First-principles data

According to r²SCAN+D4, the (110) surface of CaMgF4 [No. 15] (slab thickness = 9.6 Å) has an electron affinity of 0.6 eV. According to r²SCAN-L, the (110) surface of Mg2Si3O8 [No. 12] (slab thickness = 14.2 Å) has an electron affinity of 2.6 eV. According to HISS+SOC, the (001) surface of LiMgCl2Br [No. 11] (slab thickness = 9.0 Å) has an electron affinity of 2.6 eV. At the WC level, the (11-20) surface of AlGaN2 [P3m1] (7.9 Å film) shows an electron affinity of 3.5 eV. At the HSE06@PBE level, the (010) surface of SiGe2N4 [No. 11] (slab thickness = 4.5 Å) shows an electron affinity of 5.1 eV. According to HSE06+D3(BJ), a sheet of BiSF [Pnma] (3 layers) has an electron affinity of 3.9 eV. At the HSE06 level, the (001) surface of ordered Si0.5Sn0.5 [No. 199] (7.1 Å layer with hydrogen surface passivation) shows an electron affinity of 3.8 eV. According to r2SCAN, the (001) surface of K2UO4 (potassium monouranate) [No. 139] (slab thickness = 19.8 Å) has an electron affinity of 2.0 eV. According to HISS+SOC, the (110) surface of Cs2Ga2As2O [C2/m] (7.6 Å film) has an electron affinity of 1.3 eV. At the PBEsol level, a (311) film of Li2O (about 14 Å thick) shows an electron affinity of 1.4 eV. At the PBEsol level, the (010) surface of BaHOBr [Pnma] (10.8 Å film) shows an electron affinity of 1.5 eV. At the HSE06 level, the (101) surface of La2Y4Sn3O2 [No. 139] (slab thickness = 9.1 Å) shows an electron affinity of 2.6 eV. At the HSE06 level, the (010) surface of Be2Zn3SSe4 [Cm] (5.7 Å film) shows an electron affinity of 3.5 eV. At the HSE06 level, the (110) surface of Al2GeTe [No. 122] (slab thickness = 14.8 Å) shows an electron affinity of 4.2 eV. According to vdW-DF3-opt2, the (100) surface of ordered Mg0.75Zn0.25O [No. 129] (slab thickness = 7.5 Å) has an electron affinity of 3.7 eV. According to r2SCAN, a neutral S-on-Ga antisite (next to 1 Ga, 2 S and 1 Se) in a sheet of Ga2SeS (32-atom cell) (remark: doubtful) has an electron affinity of 5.2 eV.